Simulation summary

SmRhBi (Pnma)
functional: r2SCAN
5d-projected local density of states at the Fermi level per eV per samarium atom: 0.52
4d-projected local density of states at the Fermi level per eV per rhodium atom: 0.62
6s-projected local density of states at the Fermi level per eV per bismuth atom: 0.030
6p-projected local density of states at the Fermi level per eV per bismuth atom: 0.38

La2Pd6AlB (R-3m)
functional: r2SCAN
5d-projected local density of states at the Fermi level per eV per lanthanum atom: 0.53
4f-projected local density of states at the Fermi level per eV per lanthanum atom: 0.050
4d-projected local density of states at the Fermi level per eV per palladium atom: 0.14
3p-projected local density of states at the Fermi level per eV per aluminum atom: 0.56
2p-projected local density of states at the Fermi level per eV per boron atom: 0.33

Sc5TiAg4 (P4/mmm)
functional: r2SCAN
3d-projected local density of states at the Fermi level per eV per scandium atom: 0.86
3d-projected local density of states at the Fermi level per eV per titanium atom: 0.70
4d-projected local density of states at the Fermi level per eV per silver atom: 0.062

Pd$_{7}$Cu$_{4}$Au (P$\bar{3}$m1)
functional: r2SCAN
4d-projected local density of states at the Fermi level per eV per palladium atom: 0.79
3d-projected local density of states at the Fermi level per eV per copper atom: 0.36
5d-projected local density of states at the Fermi level per eV per gold atom: 0.36

LaGaSi (P3m1)
functional: r2SCAN
5d-projected local density of states at the Fermi level per eV per lanthanum atom: 0.26
4f-projected local density of states at the Fermi level per eV per lanthanum atom: 0.10
4s-projected local density of states at the Fermi level per eV per gallium atom: 0.040
4p-projected local density of states at the Fermi level per eV per gallium atom: 0.13
3p-projected local density of states at the Fermi level per eV per silicon atom: 0.11

LiSr3PtO6 (R-3c)
functional: r2SCAN
4d-projected local density of states at the Fermi level per eV per strontium atom: 0.067
5d-projected local density of states at the Fermi level per eV per platinum atom: 1.97
2p-projected local density of states at the Fermi level per eV per oxygen atom: 0.53

Mg$_{4}$Pd$_{15}$Cu (P4/mmm)
functional: r2SCAN
4d-projected local density of states at the Fermi level per eV per palladium atom: 1.09
3d-projected local density of states at the Fermi level per eV per copper atom: 0.20

Sr$_{3}$Bi$_{5}$ (Fdd2)
functional: r2SCAN+rVV10
4d-projected local density of states at the Fermi level per eV per strontium atom: 0.26
6s-projected local density of states at the Fermi level per eV per bismuth atom: 0.052
6p-projected local density of states at the Fermi level per eV per bismuth atom: 0.55

Sc$_{12}$Fe$_{6}$In (Im$\bar{3}$)
functional: r2SCAN
3d-projected local density of states at the Fermi level per eV per scandium atom: 0.79
3d-projected local density of states at the Fermi level per eV per iron atom: 0.62
5s-projected local density of states at the Fermi level per eV per indium atom: 0.009
5p-projected local density of states at the Fermi level per eV per indium atom: 0.33

Sr$_{3}$Ni$_{2}$Si$_{3}$ (Cmcm)
functional: r2SCAN
4d-projected local density of states at the Fermi level per eV per strontium atom: 0.51
3d-projected local density of states at the Fermi level per eV per nickel atom: 0.50
3p-projected local density of states at the Fermi level per eV per silicon atom: 0.56

BaScIn2 (P4/mmm)
functional: r2SCAN
5d-projected local density of states at the Fermi level per eV per barium atom: 0.70
3d-projected local density of states at the Fermi level per eV per scandium atom: 1.06
5s-projected local density of states at the Fermi level per eV per indium atom: 0.073
5p-projected local density of states at the Fermi level per eV per indium atom: 0.44

Co$_{3}$InB (Pm$\bar{3}$m)
functional: r2SCAN
3d-projected local density of states at the Fermi level per eV per cobalt atom: 0.58
5s-projected local density of states at the Fermi level per eV per indium atom: 0.018
5p-projected local density of states at the Fermi level per eV per indium atom: 0.068
2p-projected local density of states at the Fermi level per eV per boron atom: 0.051